DFT-r2SCAN gives an O vacancy near the interface of amorphous HfO2 on amorphous InGa3Zn2O8 (0.1 Å into the amorphous HfO2 from interface 2) (remark: one site in one model; shallow levels aren't counted; the defect moves or rebonds away from this site; a lower structure may be missing) a stable charge across the gap of amorphous InGa3Zn2O8 of 2 e. DFT-r2SCAN gives an In atom (neighbours O at 2.01, 2.01, 2.03, 2.23 and 2.27 Å; nearest metal In at 3.08 Å) in low-density a-InGaZnO4 (ρ = 5.53 g/cm³) (defect-free, melt-quenched sample 5) (remark: not checked against measurements; a learned potential made the glass) an initial-state In 1s binding-energy shift (relative to its element's mean in the defect-free film) of -0.17 eV. transition-state theory on r2SCAN+rVV10 gives the reaction [C5H9O2]* + HfCl4 → Cl* + [C5H9O2]HfCl3 at a full inhibitor layer of pivalic acid (bound by tBuCOOH + OH* → C5H9O2* + H2O; 2.8 per nm²) on amorphous SiO2 with 4.1 OH per nm² (1.45 nm² cell, gas at 10 Pa) (remark: not checked against measurements; a higher saddle may lie on the way; one patch of a glass that a learned potential made; the slab has a lower form; with estimated vibrations) a log10 of the prefactor of the reaction from the adsorbed state in s⁻¹ (250 °C) of 13.1 and a log10 of the rate constant of the reaction from the adsorbed state in s⁻¹ (250 °C) of 0.8. DFT (LDA) gives Er-doped wurtzite GaN with Er on 33.3% of cation sites (relaxed lattice parameters and positions (zero stress), one Ga32Er16N48 SQS, no configurational averaging) (remark: not checked against measurements) a longitudinal sound speed along c at open circuit of 5.72 km/s. ωB97M-V//ωB97X-D3(BJ) gives the gas-phase dissociative ionization e⁻ + RuCp(CO)2 → RuCp(CO)⁺ + CO + 2 e⁻ (remark: not checked against measurements; far from the other functionals) a thermochemical threshold energy at 0 K of 8.51 eV. LC-ωPBE-D3(BJ)/SMD//B3LYP-D4 with no outer waters predicts that the aqueous conversion of [Cu(CN)2(H2O)2]⁻ (roughly seesaw, singlet, ligand bound by 2 C) to [Cu(CN)2(H2O)]⁻ (T-shaped, singlet, ligand bound by 2 C) (balanced by liquid water; ligand, in any protonation state: cyanide) (remark: not checked against measurements) has a standard Gibbs energy change at 25 °C of -13.9 kJ/mol. PBE0-D3(BJ) predicts that the gas-phase reaction SbMe → Sb + Me has a Sb-C distance to the leaving ligand in the reactant of 2.163 Å, a total Wiberg-Mayer bond order to the leaving ligand of 1.00, a relaxed force constant of the bond that breaks of 200 N/m, a Bader charge on the leaving ligand in the reactant of -0.33 e and an electronic dissociation energy to unrelaxed fragments of 249 kJ/mol. transition-state theory on optB88-vdW//r2SCAN+rVV10 gives butylamine adsorbed on bare W(110) (1.13 nm² cell) (remark: not checked against measurements) a Arrhenius activation energy of molecular desorption (250 °C) of 1.56 eV, a log10 of the rate constant of molecular desorption in s⁻¹ (150 °C) of -0.6, a log10 of the rate constant of molecular desorption in s⁻¹ (250 °C) of 3.0, a log10 of the rate constant of molecular desorption in s⁻¹ (350 °C) of 5.4 and a log10 of the rate constant of molecular desorption in s⁻¹ (450 °C) of 7.1.